Ca3Pd2P4 (C2/m) by r²SCAN → average volume per atom 19 Å³/atom
monoclinic Co<sub>3</sub>K<sub>2</sub>F<sub>8</sub> (C2/m) by r2SCAN+U → average volume per atom 15 Å³/atom
K2Li2PuO4 (C2/m) by r2SCAN+U → average volume per atom 14 Å³/atom
α-lithium amidoborane (LiBNH<sub>5</sub>) by r2SCAN+rVV10 → average volume per atom 7 Å³/atom
Na3Dy3SnSe8 (R-3m) by r2SCAN+rVV10 → average volume per atom 26 Å³/atom
cubic PtNiZrSc (F-43m) by r²SCAN → average volume per atom 17 Å³/atom
orthorhombic Co<sub>4</sub>Zr<sub>3</sub>Hf (Pmmm) by r²SCAN → average volume per atom 16 Å³/atom
rhombohedral InY<sub>2</sub>La<sub>2</sub> (R-3m) by r²SCAN → average volume per atom 33 Å³/atom
tetragonal Fe<sub>5</sub>GeB<sub>2</sub> (I4/mcm) by r²SCAN → average volume per atom 10 Å³/atom
CsCaAsO4 (P21/m) by r²SCAN → average volume per atom 19 Å³/atom
monoclinic CuCaGe<sub>3</sub> (P2/m) by r²SCAN → average volume per atom 19 Å³/atom
monoclinic PuBa<sub>2</sub>Cs<sub>2</sub>O<sub>6</sub> (C2/m) by r²SCAN → average volume per atom 23 Å³/atom